First-principles data

Compound  Space group  System  Theory  Remark  Specific surface energy [J m⁻²]
Zr3SiO(100) surface  Cmcm  7.0 Å film  optPBE-vdW  doubtful: it includes the strain energy of another functional's geometry  2.00
YNiGe2  Cmcm  (001) surface, 8.3 Å film  HSE03  doubtful: it includes the strain energy of another functional's geometry  1.09
Pt-Au compound Pt2Au3  R-3m  (10-11)-oriented surface, 9.8 Å film  GGA-PBEsol  -  1.56
Sc-Ag-Ga compound Sc2AgGa  P4/mmm  (110)-oriented surface, 9.3 Å film  SOGGA  doubtful: it includes the strain energy of another functional's geometry  1.42
Ga3NAsSb(010) surface  Imm2  9.8 Å film  HSE06 hybrid DFT  doubtful: it includes the strain energy of another functional's geometry  0.25
Cd2HgS3  Cmc21  (100) surface, 6.2 Å film  HSE06 hybrid DFT  -  0.38
hafnium zirconium copper silicide (HfZrCuSi4)  Cmcm  (001)-oriented surface, 5.5 Å film  MACE-MPA-0 (machine-learned potential)  -  1.85
In2SbSe  P4/mmm  (110) surface, 14.8 Å film  DFT-LDA  doubtful: it includes the strain energy of another functional's geometry  0.35
Hf4In2BN(10-10) surface  P-3m1  11.5 Å film  HSE06 hybrid DFT  doubtful: it includes the strain energy of another functional's geometry  2.36
calcium magnesium antimonide (CaMgSb)  I4/mmm  (100)-oriented surface, 6.6 Å film  PET-OMat-S (machine-learned potential)  -  0.74
Mn-Co-Pt compound Mn6Co5Pt  Immm  (001)-oriented surface, 6.1 Å film  SevenNet-0 (machine-learned potential)  -  1.57
Hf-Nb-Mo compound HfNb6Mo2  C2/m  (100)-oriented surface, 9.8 Å film  HISS  doubtful: it includes the strain energy of another functional's geometry  3.09
Ca8PN4(001) surface  F-43m  5.2 Å film  vdW-DF-C09  doubtful: it includes the strain energy of another functional's geometry  0.81
FeCo5Pd2  P3m1  (11-20) surface, 6.4 Å film  r2SCAN meta-GGA  -  1.90
Sr-Ni-Al compound SrNiAl2  R3m  (11-20)-oriented surface, 10.5 Å film  PET-OMat-S (machine-learned potential)  -  0.91
La2Pd6B  R-3m  (0001) surface, 5.1 Å film  SevenNet-0 (machine-learned potential)  doubtful  0.75